Simulation summary

| crystal | symmetry | system | functional | remark | result |
|---|---|---|---|---|---|
| orthorhombic SrPb2F6(001) surface | No. 71 | thickness t = 18.6 Å | sX-LDA | - | EA 2.1 eV |
| monoclinic Rb2Zn2OS2 | No. 12 | neutral V_Zn center, 28-atom supercell | DFT (r2SCAN) | doubtful | highest spin magnetic moment among all atomic sites 0.728 μ_B |